At the SevenNet-0 (machine-learned potential) level, the (110) surface of Fe2RuPb (space group Fm-3m) (4.3 Å film) shows a surface energy γ of 0.51 J m-2.

According to DFT (PBE), a (11-20)-oriented Ge2 Se1 Sn1 Te2 surface (space group P3m1, #156) (thickness t = 8.4 Å) (remark: doubtful: it includes the strain energy of another functional's geometry) has a surface energy γ of 0.15 J m-2.

At the PET-MAD-S 1.6 (machine-learned potential) level, the (110) surface of zinc-blende AlP (space group F-43m) (9.7 Å film) shows a surface energy γ of 1.00 J m-2.

At the PET-OMat-S (machine-learned potential) level, the (110) surface of marcasite FeTe2 (space group Pnnm) (11.9 Å film) shows a surface energy γ of 0.71 J m-2.

According to DFT (PBEsol), the (100) surface plane of lutetium nickel borocarbide (LuNi2B2C) (space group I4/mmm, #139) (thickness t = 8.7 Å) (remark: doubtful: it includes the strain energy of another functional's geometry) has a surface energy γ of 2.77 J m-2.

According to DFT (PBEsol), the (10-10) surface of LuSc2N3 (space group P-3m1) (11.2 Å film) has a surface energy γ of 3.40 J m-2.

According to DFT (PBE), a (11-20)-oriented hexagonal close-packed titanium surface (thickness t = 10.3 Å) has a surface energy γ of 1.89 J m-2. As measured, Ti (P63/mmc) has a mean surface energy of 1.7 J/m².

According to SevenNet-l3i5+D3(BJ) (machine-learned potential), a (010)-oriented M'-yttrium orthotantalate surface (thickness t = 5.5 Å) has a surface energy γ of 0.85 J m-2.

At the DFT (r2SCAN) level, the (100) surface plane of strontium gallium tantalate (Sr2GaTaO6) (space group I4/m, #87) (thickness t = 5.5 Å) shows a surface energy γ of 1.15 J m-2.

According to DFT (LDA), a (0001)-oriented Co2 Fe1 surface (space group P-3m1, #164) (thickness t = 12.3 Å) (remark: doubtful: it includes the strain energy of another functional's geometry) has a surface energy γ of 2.77 J m-2.

According to DFT (r2SCAN), the (110) surface of TiZrCN (space group P4/mmm) (6.7 Å film) has a surface energy γ of 1.34 J m-2.

At the SevenNet-l3i5 (machine-learned potential) level, a (010)-oriented Ni1 Pt1 Si2 surface (space group Pmc21, #26) (thickness t = 17.2 Å) shows a surface energy γ of 1.83 J m-2.

At the DFT (PBEsol) level, the (10-10) surface of HgZnS2 (space group P63mc) (3.4 Å film) shows a surface energy γ of 0.24 J m-2.

At the DFT (LDA) level, a (11-20)-oriented wurtzite cadmium(II) sulfide surface (space group P63mc, #186) (thickness t = 4.2 Å) shows a surface energy γ of 0.48 J m-2.

At the SevenNet-l3i5 (machine-learned potential) level, a (11-20)-oriented 2H delafossite copper(I) gallium oxide surface (thickness t = 6.0 Å) shows a surface energy γ of 0.77 J m-2.

According to SevenNet-l3i5+D3(BJ) (machine-learned potential), a (0001)-oriented α-quartz beryllium difluoride surface (thickness t = 10.6 Å) has a surface energy γ of 0.94 J m-2.